Calculations on YScIrZn [F$\bar{4}$3m, No. 216] with r2SCAN yield a color coordinate L* of 66, an a* (CIELAB colour) of 5, a b* (CIELAB color) of -3 and a colour coordinate C* (CIELAB) of 6.
Calculations on DyGa$_{3}$ [R$\bar{3}$m, No. 166] with r2SCAN yield a color coordinate L* of 86, an a* (CIELAB colour) of 0.00, a b* (CIELAB color) of 1 and a colour coordinate C* (CIELAB) of 1.
Calculations on Pd$_{6}$Zn$_{2}$As [P4$_{2}$/mnm, No. 136] with r2SCAN yield a color coordinate L* of 80, an a* (CIELAB colour) of 0.00, a b* (CIELAB color) of 4 and a colour coordinate C* (CIELAB) of 4.
With r2SCAN, we obtain for Y$_{3}$Pd$_{2}$Sn$_{4}$ [C2/m, No. 12] a color coordinate L* of 74, an a* (CIELAB colour) of 1, a b* (CIELAB color) of -1 and a colour coordinate C* (CIELAB) of 1.
With r2SCAN, we obtain for CaLa$_{2}$Au$_{3}$ [P4/mmm, No. 123] a color coordinate L* of 84, an a* (CIELAB colour) of -9, a b* (CIELAB color) of 25 and a colour coordinate C* (CIELAB) of 27.
With r2SCAN, we obtain for Sc6Sn2Sb [P-62m] a color coordinate L* of 72, an a* (CIELAB colour) of 4, a b* (CIELAB color) of 1 and a colour coordinate C* (CIELAB) of 4.
Calculations on Ca$_{5}$ZnIn$_{4}$ [P4/mmm, No. 123] with r2SCAN yield a color coordinate L* of 81, an a* (CIELAB colour) of 4, a b* (CIELAB color) of 0.00 and a colour coordinate C* (CIELAB) of 4.
Calculations on Hf$_{4}$Ir$_{3}$Cu [I4/mmm, No. 139] with r2SCAN yield a color coordinate L* of 76, an a* (CIELAB colour) of -1, a b* (CIELAB color) of 13 and a colour coordinate C* (CIELAB) of 13.
With r2SCAN, we obtain for Hf$_{4}$C$_{2}$As [Cmcm, No. 63] a color coordinate L* of 71, an a* (CIELAB colour) of 4, a b* (CIELAB color) of 4 and a colour coordinate C* (CIELAB) of 6.
Calculations on Ti2WPd [P4/mmm] with r2SCAN yield a color coordinate L* of 83, an a* (CIELAB colour) of -3, a b* (CIELAB color) of 6 and a colour coordinate C* (CIELAB) of 7.
Calculations on Cr$_{3}$Rh$_{3}$Ir$_{2}$ [Immm, No. 71] with r2SCAN yield a color coordinate L* of 84, an a* (CIELAB colour) of 2, a b* (CIELAB color) of 0.00 and a colour coordinate C* (CIELAB) of 2.
Calculations on Cs3Ag2CaCl9 [P-3m1] with r²SCAN+rVV10 yield a color coordinate L* of 40, an a* (CIELAB colour) of 12, a b* (CIELAB color) of 40 and a colour coordinate C* (CIELAB) of 42.
With r2SCAN, we obtain for YRhPt [Imma, No. 74] a color coordinate L* of 83, an a* (CIELAB colour) of -1, a b* (CIELAB color) of 0.00 and a colour coordinate C* (CIELAB) of 1.
With r²SCAN+rVV10, we obtain for CuHTe [P$\bar{1}$, No. 2] a color coordinate L* of 66, an a* (CIELAB colour) of -3, a b* (CIELAB color) of 24 and a colour coordinate C* (CIELAB) of 24.
With r2SCAN, we obtain for TiCoPdSn [F$\bar{4}$3m, No. 216] a color coordinate L* of 71, an a* (CIELAB colour) of 4, a b* (CIELAB color) of 0.00 and a colour coordinate C* (CIELAB) of 4.
Calculations on Sr$_{2}$AgAl$_{3}$Ge$_{4}$ [P$\bar{4}$m2, No. 115] with r2SCAN yield a color coordinate L* of 77, an a* (CIELAB colour) of -1, a b* (CIELAB color) of -3 and a colour coordinate C* (CIELAB) of 3.
Calculations on HfCoCu [Cmcm, No. 63] with r2SCAN yield a color coordinate L* of 81, an a* (CIELAB colour) of -2, a b* (CIELAB color) of -2 and a colour coordinate C* (CIELAB) of 3.
With r²SCAN+rVV10, we obtain for CaLa2Bi2 [P4/mbm] a color coordinate L* of 69, an a* (CIELAB colour) of 0.00, a b* (CIELAB color) of -2 and a colour coordinate C* (CIELAB) of 2.
With r²SCAN+rVV10, we obtain for TaNiSe3 [Ama2] a color coordinate L* of 68, an a* (CIELAB colour) of 0.00, a b* (CIELAB color) of 2 and a colour coordinate C* (CIELAB) of 2.
Calculations on Nb$_{4}$GeB [P4/mcc, No. 124] with r2SCAN yield a color coordinate L* of 80, an a* (CIELAB colour) of 1, a b* (CIELAB color) of 3 and a colour coordinate C* (CIELAB) of 3.
With r2SCAN, we obtain for EuBe$_{2}$P$_{2}$ [P$\bar{3}$m1, No. 164] a color coordinate L* of 65, an a* (CIELAB colour) of -5, a b* (CIELAB color) of 4 and a colour coordinate C* (CIELAB) of 6.
Calculations on K$_{2}$Zn$_{2}$BiAs [P$\bar{6}$m2, No. 187] with r²SCAN+rVV10 yield a color coordinate L* of 66, an a* (CIELAB colour) of -4, a b* (CIELAB color) of -2 and a colour coordinate C* (CIELAB) of 4.
Calculations on NdRhGe [Pnma, No. 62] with r2SCAN yield a color coordinate L* of 74, an a* (CIELAB colour) of -2, a b* (CIELAB color) of 1 and a colour coordinate C* (CIELAB) of 2.
With r²SCAN+rVV10, we obtain for rock-salt ErSb a color coordinate L* of 69, an a* (CIELAB colour) of 1, a b* (CIELAB color) of 1 and a colour coordinate C* (CIELAB) of 1.
With r2SCAN, we obtain for La$_{4}$Ni$_{2}$In$_{5}$ [P2/m, No. 10] a color coordinate L* of 79, an a* (CIELAB colour) of 0.00, a b* (CIELAB color) of 4 and a colour coordinate C* (CIELAB) of 4.
Calculations on GdNiAl$_{2}$ [Cmcm, No. 63] with r2SCAN yield a color coordinate L* of 78, an a* (CIELAB colour) of -2, a b* (CIELAB color) of 4 and a colour coordinate C* (CIELAB) of 4.
Calculations on Ta$_{4}$MoCr [P4/mmm, No. 123] with r2SCAN yield a color coordinate L* of 78, an a* (CIELAB colour) of 2, a b* (CIELAB color) of -2 and a colour coordinate C* (CIELAB) of 3.
Calculations on Mg$_{2}$Ni$_{12}$Si$_{7}$ [P$\bar{6}$, No. 174] with r2SCAN yield a color coordinate L* of 78, an a* (CIELAB colour) of 2, a b* (CIELAB color) of 2 and a colour coordinate C* (CIELAB) of 2.
Calculations on Sr2RhPdN [P4/mmm] with r2SCAN yield a color coordinate L* of 78, an a* (CIELAB colour) of -3, a b* (CIELAB color) of 4 and a colour coordinate C* (CIELAB) of 5.
Calculations on Pd$_{6}$PtGe [Cmmm, No. 65] with r2SCAN yield a color coordinate L* of 82, an a* (CIELAB colour) of 2, a b* (CIELAB color) of 3 and a colour coordinate C* (CIELAB) of 4.
Calculations on NbIrZn [Cmcm, No. 63] with r2SCAN yield a color coordinate L* of 76, an a* (CIELAB colour) of 2, a b* (CIELAB color) of -1 and a colour coordinate C* (CIELAB) of 2.
Calculations on Y$_{2}$Ni$_{4}$SnGe$_{3}$ [P$\bar{4}$m2, No. 115] with r2SCAN yield a color coordinate L* of 73, an a* (CIELAB colour) of 1, a b* (CIELAB color) of 8 and a colour coordinate C* (CIELAB) of 8.